Computed values

Within r2SCAN, PbCa$_{3}$H$_{2}$ in Cmcm, no. 63 (calculated at 600 K) is found to have a lattice thermal conductivity (a) of 1.0 W/(m K), a lattice thermal conductivity (b) of 0.88 W/(m K) and a lattice thermal conductivity (c) of 1.5 W/(m K).